Calculated properties

ZnO (P63mc) with Re on 2.78% of the Zn sites (1.2×10²¹ cm⁻³), periodic array of neutral dopants, at the undoped r2SCAN lattice, fifth-lowest competing form, site symmetry m by r²SCAN (remark: not checked against measurements) => energy relative to the preferred form with site symmetry 1 0.37 eV, mean nearest-neighbor distance of Re 1.984 Å, shortest nearest-neighbor distance of Re 1.933 Å, longest nearest-neighbor distance of Re 2.096 Å, displacement of Re from the lattice site 0.37 Å, magnetic moment per dopant 0.54 μB